Task: estimate the ωB97M-V/SMD//B3LYP-D4 with no outer waters result for the Pt(C3H2O4)2²⁻ ion in water solution (square planar, singlet, ligand bound by 4 carboxyl O; ligand, in any protonation state: malonate).
Answer: Wiberg bond index (WBI) for Pt–O(carboxyl) 0.39